Simulation summary

In experiments on Sb2S3 (Pnma), the smallest direct gap is 1.72 eV (single crystal, optical absorption) and the band gap is 1.62 eV. At the HSE level, Sb2S3 (R-3m) shows a calculated min. direct gap of 0.83 eV and a calculated SOC-corrected band gap of 0.73 eV.